Simulation summary

When monoclinic Ir7NiSn2Ge2 (No. 8) is calculated with DFT-LDA (remark: doubtful: it includes the strain energy of another functional's geometry), the mixing energy relative to Ir7NiGe4 and Ir7NiSn4 in the C2/m structure is 10.30 meV per atom.